formula; symmetry; case; functional; remark; result
dihafnium sulfide; P63/mmc; (0001) biaxial strain, ε = -1.5%; rSCAN; -; "energy relative to the unstrained cell 7.660 meV/atom; mean in-plane stress, positive in tension -3.792 GPa"
InSbGeTe4; R3m; (0001) biaxial strain, ε = +2%; r2SCAN+rVV10; -; "energy relative to the unstrained cell 6.058 meV/atom; mean in-plane stress, positive in tension 1.545 GPa"
intermetallic TiFeNiAl; F-43m; (001) biaxial strain, ε = +4.5%; PET-OMat-S (machine-learned potential); -; "energy relative to the unstrained cell 31.34 meV/atom; mean in-plane stress, positive in tension 9.768 GPa"
L10 NiFe; P4/mmm; +1.2% shear strain between [001] and [100]; EAM (force field); -; "energy relative to the unstrained cell 0.520 meV/atom; shear stress 1.224 GPa"
ZrSSe; P3m1; +3% biaxial strain in the (0001) plane; r2SCAN+D3(BJ); -; "energy relative to the unstrained cell 19.14 meV/atom; mean in-plane stress, positive in tension 4.105 GPa"
indium monotelluride; Fm-3m; -1% uniaxial strain parallel to [111]; CHGNet 0.3.0 (machine-learned potential); -; "energy relative to the unstrained cell 0.002 meV/atom; uniaxial stress, positive in tension -0.002 GPa"
intermetallic ScCu4In; F-43m; ε = +2.4% along [001], all other strain components zero; PET-OMat-S (machine-learned potential); -; "energy relative to the unstrained cell 4.055 meV/atom; uniaxial stress, positive in tension 3.544 GPa"
La4S2TeSeH4; C2/m; (010) biaxial strain, ε = -0.75%; GGA-PBEsol; -; "energy relative to the unstrained cell 1.064 meV/atom; mean in-plane stress, positive in tension -1.220 GPa"
Zr8AgAuIn2; C2/m; +3% biaxial strain in the (001) plane; GGA-PBEsol; doubtful; energy relative to the unstrained cell 13.73 meV/atom
Ga3PSb2; P3m1; +4.5% shear strain between [0001] and [11-20]; HSE06 hybrid DFT; -; "energy relative to the unstrained cell 5.742 meV/atom; shear stress 1.572 GPa"
SnSSe; I41md; +0.5% uniaxial strain parallel to [110]; PET-MAD-S 1.6 (machine-learned potential); -; "energy relative to the unstrained cell 0.064 meV/atom; uniaxial stress, positive in tension 0.195 GPa"
silver aluminum diselenide; P3m1; (0001) biaxial strain, ε = -0.5%; DFT-LDA; -; "energy relative to the unstrained cell 0.437 meV/atom; mean in-plane stress, positive in tension -0.646 GPa"
molybdenum tin oxide MoSnO4; P213; biaxially strained by +3% in the (001) plane, cell otherwise fixed; r2SCAN meta-GGA; -; "energy relative to the unstrained cell 3.671 meV/atom; mean in-plane stress, positive in tension 1.036 GPa"
ordered In0.2Al0.8As0.2Sb0.8; R3m; ε = +1.5% along [11-20], all other strain components zero; CHGNet 0.3.0 (machine-learned potential); -; "energy relative to the unstrained cell 0.835 meV/atom; uniaxial stress, positive in tension 0.658 GPa"
ordered PbSnSeS0.5Te0.5; Cm; (001) biaxial strain, ε = +1%; GGA-PBEsol; -; "energy relative to the unstrained cell 1.543 meV/atom; mean in-plane stress, positive in tension 0.881 GPa"
KF; Fm-3m; -0.8% biaxial strain in the (111) plane; PBEsol+D3(BJ); -; "energy relative to the unstrained cell 0.428 meV/atom; mean in-plane stress, positive in tension -0.394 GPa"
ordered In0.5Ga0.5BiS; Cm; [001], [010] shear strain component = +1.12%; BEEF-vdW; -; "energy relative to the unstrained cell 0.180 meV/atom; shear stress 0.162 GPa"
alpha-vanadia; Pmmn; (100) biaxial strain, ε = +1.5%; r2SCAN+rVV10; -; "energy relative to the unstrained cell 2.203 meV/atom; mean in-plane stress, positive in tension 1.833 GPa"
gahnite (zinc aluminate); -; ε = -2.25% along [111], all other strain components zero; r2SCAN+D3(BJ); -; "energy relative to the unstrained cell 6.282 meV/atom; uniaxial stress, positive in tension -9.687 GPa"
intermetallic MnCo; Pmma; (001) biaxial strain, ε = +1%; MEAM (force field); -; "energy relative to the unstrained cell 1.713 meV/atom; mean in-plane stress, positive in tension 2.404 GPa"
sodium magnesium aluminum sulfide NaMg2AlS4; I-42m; (100) biaxial strain, ε = -1.2%; r2SCAN meta-GGA; -; "energy relative to the unstrained cell 1.365 meV/atom; mean in-plane stress, positive in tension -0.814 GPa"
cesium silver gold telluride Cs2AgAuTe2; P-6m2; -1% uniaxial strain parallel to [0001]; r2SCAN meta-GGA; -; "energy relative to the unstrained cell 0.368 meV/atom; uniaxial stress, positive in tension -0.315 GPa"
triclinic CaGe2O5; -; (100) biaxial strain, ε = -2%; HSE06 hybrid DFT; doubtful: two programs disagree under PBEsol; energy relative to the unstrained cell 8.819 meV/atom
Ca2AuO2Br; R-3m; (0001) biaxial strain, ε = -4.5%; AM05; -; "energy relative to the unstrained cell 32.91 meV/atom; mean in-plane stress, positive in tension -6.099 GPa"